First-principles data

compound & symmetry & system & functional & result \\
\hline
alpha-TiO & C2/m & - & DFT-PBE & density of electronic states g(E) within roughly 0.2 eV on either side of the Fermi level 0.386 states/eV per atom \\
ZrZn$_4$Sb$_2$As$_2$ & P4/mmm & +3% equibiaxial strain in (001) & DFT-PBE & density of electronic states g(E) within roughly 0.2 eV on either side of the Fermi level 0.300 states/eV per atom; average in-plane normal stress (+ tensile, − compressive) 2.631 GPa \\